Calculated properties

Formula  System  Method  Remark  Result
amorphous In-Ga-Zn oxide (In:Ga:Zn = 1:3:6)  O atom (neighbours Ga at 1.89 Å (which has 4 O), Ga at 1.91 Å (4 O), Zn at 2.06 Å (5 O), Zn at 2.11 Å (4 O)), defect-free, quenched sample 1, 1 eV broadening, energy scale calibrated to ZnO's measured peak  r²SCAN with a full core hole  not checked against measurements; a learned potential made the glass  σ_abs at the only O K-edge peak 1.53 Mb
amorphous InGaO_x (In/Ga = 3/1)  O atom (neighbours In at 2.07 Å (which has 6 O), In at 2.15 Å (6 O), In at 2.26 Å (6 O)), defect-free, melt-quenched sample 2, broadened by 1 eV, energy scale aligned to the experimental peak of ZnO  r²SCAN with a full core hole  not checked against measurements; a learned potential made the glass  O K-edge σ_abs at peak 1 of 3 0.98 Mb; absolute height of the 2nd of 3 peaks in the oxygen K-edge absorption spectrum 0.87 Mb; σ_peak (O K-edge XAS, peak 3 of 3) 0.41 Mb
am-InGaZnO₄  O atom (neighbours Ga at 1.87 Å (which has 4 O), Zn at 1.90 Å (4 O), In at 2.10 Å (5 O)), defect-free, melt-quenched sample 2, broadened by 1 eV, energy scale aligned to the experimental peak of ZnO  r²SCAN with a full core hole  not checked against measurements; a learned potential made the glass  O K-edge σ_abs at peak 1 of 3 0.75 Mb; absolute height of the 2nd of 3 peaks in the oxygen K-edge absorption spectrum 0.83 Mb; σ_peak (O K-edge XAS, peak 3 of 3) 1.07 Mb
a-In–Ga–Zn–O with cation ratio In:Ga:Zn = 1:1:2  O atom (neighbours Ga at 1.82 Å (which has 4 O), Zn at 1.93 Å (4 O), In at 2.29 Å (6 O)), defect-free, melt-quenched sample 4, broadened by 1 eV, energy scale aligned to the experimental peak of ZnO  LAK with a full core hole on r²SCAN geometries  not checked against measurements; a learned potential made the glass  O K-edge σ_abs at peak 1 of 2 1.02 Mb; absolute height of the 2nd of 2 peaks in the oxygen K-edge absorption spectrum 0.38 Mb
amorphous In-Ga-Zn oxide (In:Ga:Zn = 3:1:1)  O atom (neighbours Ga at 1.86 Å (which has 4 O), In at 2.09 Å (5 O), In at 2.17 Å (6 O), In at 2.60 Å (6 O)), defect-free, quenched sample 3, 1 eV broadening, energy scale calibrated to ZnO's measured peak  LAK with a full core hole on r²SCAN geometries  not checked against measurements; a learned potential made the glass  O K-edge σ_abs at peak 1 of 4 0.79 Mb; absolute height of the 2nd of 4 peaks in the oxygen K-edge absorption spectrum 0.95 Mb; σ_peak (O K-edge XAS, peak 3 of 4) 0.56 Mb; O K-edge NEXAFS peak height (absolute cross section, 4th of 4 peaks) 0.33 Mb
a-In–Ga–Zn–O with cation ratio In:Ga:Zn = 3:1:2  O atom (neighbours Zn at 1.91 Å (which has 4 O), In at 2.03 Å (4 O), In at 2.12 Å (5 O)), defect-free, melt-quenched sample 3, broadened by 1 eV, energy scale aligned to the experimental peak of ZnO  r²SCAN with half a core hole  not checked against measurements; a learned potential made the glass  O K-edge σ_abs at peak 1 of 3 0.95 Mb; absolute height of the 2nd of 3 peaks in the oxygen K-edge absorption spectrum 0.96 Mb; σ_peak (O K-edge XAS, peak 3 of 3) 0.53 Mb
amorphous In-Zn oxide (In:Zn = 1:1)  O atom (of a hydroxyl; neighbours Zn at 2.04 Å (which has 4 O), In at 2.21 Å (6 O), In at 2.25 Å (6 O); H at 1.008 Å; 1.01 Å from the defect) at interstitial H (charge +1; as a hydroxyl; nearest metals In at 2.3 Å, Zn at 2.5 Å, In at 2.6 Å, In at 2.6 Å and In at 2.9 Å), 1 eV broadening, energy scale calibrated to ZnO's measured peak  r²SCAN with half a core hole  not checked against measurements; a learned potential made the glass  O K-edge σ_abs at peak 1 of 2 0.75 Mb; absolute height of the 2nd of 2 peaks in the oxygen K-edge absorption spectrum 1.46 Mb
a-In–Ga–Zn–O with cation ratio In:Ga:Zn = 1:1:4  O atom (neighbours Ga at 1.86 Å (which has 4 O), Ga at 1.91 Å (4 O), Zn at 2.06 Å (4 O)), defect-free, melt-quenched sample 3, broadened by 1 eV, energy scale aligned to the experimental peak of ZnO  r²SCAN with a full core hole  not checked against measurements; a learned potential made the glass  O K-edge σ_abs at peak 1 of 2 1.08 Mb; absolute height of the 2nd of 2 peaks in the oxygen K-edge absorption spectrum 1.29 Mb
am-Ga₂O₃  O atom (neighbours Ga at 1.85 Å (which has 4 O), Ga at 1.88 Å (4 O), Ga at 1.92 Å (4 O); 2.38 Å from the defect) at an O vacancy (charge +2; the missing O was bonded to 3 Ga; nearest metals Ga at 2.4 Å, Ga at 2.4 Å, Ga at 3.0 Å, Ga at 3.2 Å and Ga at 3.5 Å), 1 eV broadening, energies calibrated against the measured ZnO peak  LAK with a full core hole on r²SCAN geometries  not checked against measurements; a learned potential made the glass; includes a lasting rearrangement of the glass  O K-edge σ_abs at peak 1 of 3 1.33 Mb; absolute height of the 2nd of 3 peaks in the oxygen K-edge absorption spectrum 0.85 Mb; σ_peak (O K-edge XAS, peak 3 of 3) 0.39 Mb
a-In–Ga–Zn–O with cation ratio In:Ga:Zn = 5:1:6  O atom (neighbours Ga at 1.94 Å (which has 5 O), Zn at 1.99 Å (5 O), In at 2.07 Å (6 O), In at 2.20 Å (5 O)), defect-free quenched model 3 in its rearranged, lower-energy state, convolved with a 1 eV broadening function, energy axis calibrated on the observed ZnO peak  LAK with a full core hole on r²SCAN geometries  not checked against measurements; a learned potential made the glass  O K-edge σ_abs at peak 1 of 2 0.80 Mb; absolute height of the 2nd of 2 peaks in the oxygen K-edge absorption spectrum 0.90 Mb
a-In–Ga–Zn–O with cation ratio In:Ga:Zn = 4:2:3  O atom (of a hydroxyl; neighbours In at 2.08 Å (which has 6 O), In at 2.20 Å (5 O); H at 0.971 Å; 0.97 Å from the defect) at interstitial H (charge +1; as a hydroxyl; nearest metals Ga at 2.4 Å, Zn at 2.5 Å, In at 2.5 Å, Zn at 2.7 Å and In at 2.7 Å), 1 eV broadening, energies calibrated against the measured ZnO peak  LAK with a full core hole on r²SCAN geometries  not checked against measurements; a learned potential made the glass  O K-edge σ_abs at peak 1 of 2 1.19 Mb; absolute height of the 2nd of 2 peaks in the oxygen K-edge absorption spectrum 0.93 Mb
amorphous InGaO_x (In/Ga = 1/1)  O atom (neighbours Ga at 2.02 Å (which has 5 O), In at 2.17 Å (5 O), In at 2.19 Å (6 O), Ga at 2.27 Å (4 O); 2.37 Å from the defect) at an O vacancy (charge 0; the missing O was bonded to 3 In and 1 Ga; nearest metals Ga at 1.8 Å, In at 1.8 Å, In at 2.2 Å, In at 2.5 Å and Ga at 3.3 Å), 1 eV broadening, energies calibrated against the measured ZnO peak  r²SCAN with half a core hole  not checked against measurements; a learned potential made the glass  O K-edge σ_abs at peak 1 of 2 1.00 Mb; absolute height of the 2nd of 2 peaks in the oxygen K-edge absorption spectrum 0.82 Mb
a-In–Ga–Zn–O with cation ratio In:Ga:Zn = 2:1:2  O atom (neighbours Zn at 2.10 Å (which has 6 O), In at 2.11 Å (6 O), In at 2.20 Å (5 O), In at 2.28 Å (6 O)), defect-free, melt-quenched sample 4, broadened by 1 eV, energy scale aligned to the experimental peak of ZnO  r²SCAN with half a core hole  not checked against measurements; a learned potential made the glass  O K-edge σ_abs at peak 1 of 5 0.95 Mb; absolute height of the 2nd of 5 peaks in the oxygen K-edge absorption spectrum 0.85 Mb; σ_peak (O K-edge XAS, peak 3 of 5) 0.89 Mb; O K-edge NEXAFS peak height (absolute cross section, 4th of 5 peaks) 0.94 Mb; O K-edge NEXAFS peak height (absolute cross section, 5th of 5 peaks) 0.38 Mb
a-In–Ga–Zn–O with cation ratio In:Ga:Zn = 2:2:1  O atom (of a hydroxyl; neighbours Zn at 1.99 Å (which has 4 O), In at 2.17 Å (5 O), In at 2.59 Å (6 O); H at 1.010 Å; 1.01 Å from the defect) at interstitial H (charge +1; as a hydroxyl; nearest metals Zn at 2.4 Å, In at 2.6 Å, In at 2.7 Å, Zn at 2.8 Å and Ga at 2.9 Å), 1 eV broadening, energies calibrated against the measured ZnO peak  r²SCAN with half a core hole  not checked against measurements; a learned potential made the glass  O K-edge σ_abs at peak 1 of 2 0.75 Mb; absolute height of the 2nd of 2 peaks in the oxygen K-edge absorption spectrum 1.29 Mb
a-In–Ga–Zn–O with cation ratio In:Ga:Zn = 2:1:1  O atom (neighbours Ga at 1.82 Å (which has 4 O), Ga at 1.87 Å (6 O), In at 2.20 Å (6 O)), defect-free, melt-quenched sample 4, broadened by 1 eV, energy scale aligned to the experimental peak of ZnO  r²SCAN with half a core hole  not checked against measurements; a learned potential made the glass  O K-edge σ_abs at peak 1 of 3 0.99 Mb; absolute height of the 2nd of 3 peaks in the oxygen K-edge absorption spectrum 0.87 Mb; σ_peak (O K-edge XAS, peak 3 of 3) 1.03 Mb
amorphous In-Ga-Zn oxide (In:Ga:Zn = 10:1:1)  O atom (neighbours In at 2.12 Å (which has 5 O), In at 2.14 Å (5 O), In at 2.20 Å (5 O), Zn at 2.32 Å (5 O)), defect-free, quenched sample 1, 1 eV broadening, energy scale calibrated to ZnO's measured peak  LAK with a full core hole on r²SCAN geometries  not checked against measurements; a learned potential made the glass  O K-edge σ_abs at peak 1 of 2 1.09 Mb; absolute height of the 2nd of 2 peaks in the oxygen K-edge absorption spectrum 0.79 Mb